Computed values

At the DD-PBE0 + transition-state theory with r2SCAN prefactors level, an O vacancy with one H inside, in amorphous InWO (cation ratio In:W = 5:1) (averaged across sites) (remark: a learned potential made the glass; not checked against measurements; in r2SCAN it would probably ionise first at some sites) shows a log10 of the lowest-barrier hop's rate per second (charge +1, H moves among the metals, at 100 °C) of -3.6, a log10 of the lowest-barrier hop's rate per second (charge +1, H moves among the metals, at 250 °C) of 1.3 and a log10 of the lowest-barrier hop's rate per second (charge +1, H moves among the metals, at 400 °C) of 4.0.
At the HSE06 + transition-state theory with r2SCAN prefactors level, interstitial chlorine in amorphous indium gallium zinc oxide (In:Ga:Zn = 1:2:1) (averaged across sites) (remark: a learned potential made the glass; not checked against measurements; a lower hop is often missed; one hop doesn't show how mobile it is) shows a log10 of the lowest-barrier hop's rate per second (charge -1, Cl moves to another place, at 100 °C) of -4.9, a log10 of the lowest-barrier hop's rate per second (charge -1, Cl moves to another place, at 250 °C) of 0.2 and a log10 of the lowest-barrier hop's rate per second (charge -1, Cl moves to another place, at 400 °C) of 2.9.
According to DD-PBE0 + transition-state theory with r2SCAN prefactors, an interstitial O2 molecule in a-InGaZnO of composition In:Ga:Zn = 1:3:6 (averaged over void-adjacent sites) (remark: a learned potential made the glass; not checked against measurements; only 4 of 8 sites gave a value; it may sooner change its charge at most sites; a lower hop is often missed; one hop doesn't show how mobile it is) has a log10 of the lowest-barrier hop's rate per second (charge 0, O2 moves to another place, at 100 °C) of -15.1, a log10 of the lowest-barrier hop's rate per second (charge 0, O2 moves to another place, at 250 °C) of -7.5 and a log10 of the lowest-barrier hop's rate per second (charge 0, O2 moves to another place, at 400 °C) of -3.3.
According to DD-PBE0 + transition-state theory with r2SCAN prefactors, interstitial O in amorphous In-Ga-Zn oxide (In:Ga:Zn = 2:1:3) (mean over sites) (remark: a learned potential made the glass; not checked against measurements; it may sooner change its charge at some sites; a lower hop is often missed) has a log10 of the lowest-barrier hop's rate per second (charge -2, the spare oxide ion moves on, at 100 °C) of -0.3, a log10 of the lowest-barrier hop's rate per second (charge -2, the spare oxide ion moves on, at 250 °C) of 3.5 and a log10 of the lowest-barrier hop's rate per second (charge -2, the spare oxide ion moves on, at 400 °C) of 5.6.